First-principles data

Task: estimate the r2SCAN+rVV10 result for the reaction O-SiHCl2* + H2O + H2O → O-SiHCl(OH)* + HCl + H2O (co-reactant's ligand exchange; following O-H* + SiHCl3 → O-SiHCl2* + HCl; the grafted Si is bonded to one O of the surface) on α-cristobalite SiO2(101) terminated by 4.9 non-geminal single silanol groups per nm² (periodic surface cell, 1.63 nm²).
Answer: bond distance of the new Si-O bond in the product state 1.63 Å